{"formula": "amorphous HfO2 surface with an OH density of 6.7 nm⁻²", "case": "reaction O-H* + Si3H8 → O-SiH(SiH3)2* + H2, lateral cell area 1.19 nm², under 10 Pa of gas", "xc": "transition-state theory on HSE06-D3(BJ)//r2SCAN+rVV10", "remark": "r2SCAN+rVV10 missed its lab check on sticking probabilities; one patch of a glass that a learned potential made", "log10 of the net rate per site in s⁻¹, ignoring competing reactions (150 °C)": -2.7, "log10 of the net rate per site in s⁻¹, ignoring competing reactions (250 °C)": -2.6, "log10 of the net rate per site in s⁻¹, ignoring competing reactions (350 °C)": -2.4, "log10 of the net rate per site in s⁻¹, ignoring competing reactions (450 °C)": -2.3}
{"formula": "bare Mo(110)", "case": "reaction C5H15N2Si* → CH3* + C4H12N2Si* at a full inhibitor layer of tris(dimethylamino)(methyl)silane (bound by SiMe(NMe2)3 → SiC5H15N2* + C2H6N*; 1.3 per nm²), 1.54 nm² cell", "xc": "transition-state theory on rev-vdW-DF2//r2SCAN+rVV10", "remark": "r2SCAN+rVV10 missed its lab check on layers' densities and losses; a higher saddle may lie on the way; faster ways of decomposing weren't searched; the product can fall back, so it assumes a further step that takes 1 s; the products may lie far above their lowest places; with estimated vibrations", "log10 of the net rate per site in s⁻¹, ignoring competing reactions (150 °C)": -3.2, "log10 of the net rate per site in s⁻¹, ignoring competing reactions (250 °C)": -2.7, "log10 of the net rate per site in s⁻¹, ignoring competing reactions (350 °C)": -2.4, "log10 of the net rate per site in s⁻¹, ignoring competing reactions (450 °C)": -2.2}